Within MACE-MPA-0 (machine-learned potential), Sn(Si) (q = 0) (next to 4 Si) in SnSi7 (space group P-43m) (32-atom cell, Si-rich) is found to have a formation energy of -0.3 eV.
Within r²SCAN, Cr(Mo) in W3Mo (space group R-3m) (under +1% of biaxial strain in the (0001) plane ({111} on the underlying cubic axes), 20% Cr) is found to have a density of states within about 0.4 eV of the Fermi level of 0.489 states/eV per atom.
Within r2SCAN+D3(BJ), the (110) SrCaSbI surface (space group P4/mmm) (9.9 Å film) is found to have a surface energy of 0.4 J/m².
Within HSE, Cl substituting for Se in beta-GaSe (space group P63/mmc) (under +2.4% of biaxial strain in the (0001) plane, 1 in 16) (remark: doubtful) is found to have a net spin moment of the cell of 0.000 μB and a largest spin moment on one atom of 0.000 μB.
Within r²SCAN, Cd2HgSSe2 (space group Imm2) (remark: doubtful: it includes the strain energy of another functional's geometry) is found to have a formation energy of -0.6 eV per atom.
Within rev-vdW-DF2, the (110) Cs2YAgF6 surface (space group Fm-3m) (6.6 Å film) (remark: doubtful: it includes the strain energy of another functional's geometry) is found to have a surface energy of 0.4 J/m².
Within GGA-PBE, the (11-20) In3Ga2AsSb4 surface (space group R3m) (4.5 Å film) is found to have a surface energy of 0.3 J/m².
Within HSE03, the (11-20) rubidium hexafluoroarsenate surface (space group R-3) (11.7 Å film) is found to have an electron affinity of 4.0 eV.
Within r²SCAN, the (010) Li2PdO2 surface (space group Immm) (3.8 Å film) is found to have a surface energy of 0.7 J/m².
Within PBE0@PBE, GaAl2PAs2 (space group P3m1) is found to have a calculated band gap of 2.6 eV.
Within SCAN, SiGeC2 (space group P-4m2) (remark: doubtful: it includes the strain energy of another functional's geometry) is found to have a formation energy of 0.0 eV per atom.
Within HSE06@PBE, the (10-10) Cd3MgZn2O6 surface (space group P31m) (10.1 Å film) is found to have an ionization energy of 7.0 eV.